Calculated properties

## Ga3Ni4Si in #146
DFT (r2SCAN) results
elastic constant C11: 277 GPa
elastic constant C12: 118 GPa
elastic constant C13: 120 GPa
elastic constant C33: 292 GPa
elastic constant C44: 83.9 GPa
elastic constant C14: 6.3 GPa

## MnRu5Si4 in P4/mmm
DFT (r2SCAN) results
elastic constant C11: 485 GPa
elastic constant C12: 140 GPa
elastic constant C13: 146 GPa
elastic constant C33: 424 GPa
elastic constant C44: 79.0 GPa
elastic constant C66: 99.8 GPa

## SrFeAl11 in C2/m
DFT (r2SCAN) results
elastic constant C46: -5.2 GPa

## C4Er2Mn in #2
DFT (r2SCAN) results
elastic constant C44: 74.2 GPa
elastic constant C55: 61.0 GPa
elastic constant C66: 58.0 GPa
elastic constant C14: 8.6 GPa
elastic constant C15: -2.2 GPa
elastic constant C16: 9.1 GPa

## Ba2In3MgPt2 in #8
DFT (r2SCAN) results
elastic constant C46: -2.0 GPa

## Mn2O12RuSr6 in #12
r2SCAN+U results
elastic constant C46: 0.0 GPa

## Gd5Mo2O12 in #1
r2SCAN+U results
elastic constant C44: 71.4 GPa
elastic constant C55: 56.6 GPa
elastic constant C66: 59.3 GPa
elastic constant C14: -11.1 GPa
elastic constant C15: 1.9 GPa
elastic constant C16: -1.6 GPa

## Ni3Si5Zr2 in #72
DFT (r2SCAN) results
elastic constant C11: 229 GPa
elastic constant C12: 173 GPa
elastic constant C13: 145 GPa
elastic constant C22: 283 GPa
elastic constant C23: 99.5 GPa
elastic constant C33: 248 GPa